Within DD-PBE0 on HSE06 geometries, interstitial Si in 3C-SiC (F-43m) (3C polytype, charge +1, spin 1/2, about Cs symmetry, nucleus: C with 4 Si at 1.75 to 1.93 Å, 1.75 Å from the atom with the most spin) (remark: this charge is never the stable one; the state is in doubt) is found to have a ¹³C Fermi contact term a of 13.9 MHz, a dipolar ¹³C hyperfine coupling constant T (A∥ = a_iso + 2T) of 2.72 MHz and a local spin population from Voronoi analysis of 0.026 electrons.